We ran r2SCAN on HSE06 geometries on a H interstitial defect adjacent to a P atom occupying a C lattice site in 4H-SiC in P6<sub>3</sub>mc (4H polytype, charge +1, spin 1/2, on the hexagonal site of C, about Cs symmetry, nucleus: P with 1 H at 1.72 Å and 4 Si at 2.15 to 2.18 Å, part of the defect, 1.72 Å from the atom with the most spin) (remark: this charge is never the stable one; the isotropic part lacks core polarization) and found that its isotropic ³¹P hyperfine coupling a is 157 MHz and its axial ³¹P hyperfine coupling b (A∥ = a + 2b) is 18.8 MHz.

When interstitial O adjacent to a P atom occupying a Si lattice site in low quartz (SiO<sub>2</sub>) (charge 0, spin 1/2, about C2 symmetry, nucleus: P with 5 O at 1.57 to 1.65 Å, part of the defect, 1.57 Å from the atom with the most spin) is calculated with DD-PBE0 on HSE06 geometries (remark: the isotropic part lacks core polarization), the isotropic ³¹P hyperfine coupling a is -119 MHz and the axial ³¹P hyperfine coupling b (A∥ = a + 2b) is -0.81 MHz.

We ran PBEsol on HSE06 geometries on a vacancy on the P sublattice in zinc-blende GaP (charge 0, spin 1/2, about Cs symmetry, nucleus: P with 4 Ga at 2.35 to 2.39 Å, 4.54 Å from the atom with the most spin, mean of 2 alike) (remark: this charge is never the stable one; the isotropic part lacks core polarization; in a test radical the isotropic part was over 25% off the all-electron value) and found that its isotropic ³¹P hyperfine coupling a is 50.8 MHz and its axial ³¹P hyperfine coupling b (A∥ = a + 2b) is 8.49 MHz.